corundum (Al2O3), O-site F paired with O-site F, q = -1, S = 1/2, approximately C1 symmetry by PBEsol on HSE06 geometries (remark: this charge is never the stable one) => total aluminum spin population 0.65 electrons, total fluorine spin population 0.05 electrons, total oxygen spin population 0.30 electrons
wurtzite AlN, Al-site Ge paired with Al-site Zn, q = +1, S = 1/2, approximately C1 symmetry by PBEsol on HSE06 geometries => total aluminum spin population 0.02 electrons, total germanium spin population 0.00 electrons, total nitrogen spin population 0.92 electrons, total zinc spin population 0.06 electrons